Calculated properties

Within PBEsol, a neutral N vacancy in V4C3N (Pm-3m) (32-atom cell, from the pure elements) is found to have a defect formation enthalpy ΔH_f of 1.44 eV.
Within PBE, the (100) surface of SiSn (Imm2) (8.4 Å film, hydrogen-capped) is found to have an ionization potential of 4.54 eV.
Within AM05, an Ag_Cu center in Hf₂AuCuSi₄ (P4̄m2) (1 out of 4) is found to have a N(E) within ~0.4 eV of E_F of 0.353 states/eV per atom.
Within r²SCAN, a F_O center (site 2 of 3) in Cs₂Al₂As₂O₇ (C2) (1 out of 14) is found to have a calculated largest E_g near the Fermi energy of 3.694 eV and a calculated gap between the highest occupied and lowest unoccupied levels of 0.000 eV.
Within PBE, an As_Si center in tetragonal WSi₂ (I4/mmm) (1 out of 18) (remark: doubtful: it includes the strain energy of another functional's geometry) is found to have a substitution energy of 1.35 eV.
The (1 1 0) surface of WGeSi (I4mm) (9.2 Å thick film) was studied in PBEsol, where its mean nearest-neighbour distance equals 2.546 angstrom, its vertical distance between the film's topmost and bottommost nuclei equals 7.261 angstrom and its separation of the closest pair of atoms equals 2.493 angstrom.
Within LDA, the (1 1 0) surface of L10 FePt (5.7 Å thick film) is found to have a WF of 5.39 eV.
The (0 1 0) surface of scotlandite (PbSO₃) (10.6 Å thick film) was studied in MACE-MPA-0 (machine-learned potential), where its surface formation energy equals 0.23 J m⁻².
A thin film exposing the (112̄0) face of In₂GaAs₃ (thickness ≈ 11 Å, indexed as {110} in the underlying cubic cell) was studied in r2SCAN+D4, where its ionization potential equals 5.22 eV.
Within MACE-MPA-0+D3(BJ) (machine-learned potential), SnSiO4 (Pc) is found to have a bulk modulus K of 36 GPa.
Within AM05, the (0 0 1) surface of δ-TiN (12.6 Å thick film) (remark: doubtful: it includes the strain energy of another functional's geometry) is found to have a surface formation energy of 1.44 J m⁻².
Within PBE, InGaAs₂ (Pmc2₁) is found to have a V/N of 26.6 Å³/atom.
The (0 0 1) surface of NaSi₂ (P4₁32) (4.8 Å thick film) was studied in PBE, where its WF equals 3.53 eV.
Within PBE, SiGe₃ (P4̄m2) is found to have a Hill-averaged shear modulus G_H of 51.17 GPa, a modulus of elasticity (Hill average) of 122.2 GPa, a mixing enthalpy (reference states: Si and Ge, both in space group Fd3̄m) of 17.05 meV/atom, a VRH Poisson's ratio of 0.195, an aggregate compressional wave velocity V_P of 5.512 km s⁻¹ and an aggregate shear-wave velocity V_S of 3.395 km s⁻¹.
Within PET-OMat-S+D3(BJ) (machine-learned potential), YScInN₃ (C2/m) is found to have a Hill-averaged shear modulus G_H of 105.2 GPa, a modulus of elasticity (Hill average) of 261.5 GPa and a VRH Poisson's ratio of 0.243.
Within r²SCAN, the (0001) surface of FeRu₃ (P6₃/mmc) (10.4 Å thick film) (remark: doubtful) is found to have a N(E) within ~0.2 eV of E_F of 1.255 states/eV per atom.